Simulation summary

compound & system & method & remark & mean ICOHP of the intact back bonds to Cu before the modification (surface O bonded to 1 H of the added atoms) [eV] & mean ICOHP of the intact back bonds to Cu after the modification (surface O bonded to 1 H of the added atoms) [eV] \\
\hline
surface formed by adsorbing HBr on bare Cu$_2$O(111) at an areal density of 2.4 nm⁻² & 1.24 nm² cell & r2SCAN+rVV10 & a rebuilt layer, which a real surface needn't reach; from a provisional projection & -2.93 & -2.39 \\